Simulation summary

Sn2Ge2S3Se (Cm) by DFT-PBEsol => D_calc 5.184 g/cm^3, mean NN distance 2.632 Å, a 13.29 Å, lattice parameter b 3.945 Å, c lattice constant 6.927 Å, interaxial angle β in the conventional cell 100.3 deg
CaS2 (Immm) by DFT-HSE06 => D_calc 2.451 g/cm^3, mean NN distance 2.369 Å, a 5.069 Å, lattice parameter b 5.095 Å, c lattice constant 5.465 Å, avg. NN distance at the Ca site (8 neighbors) 2.936 Å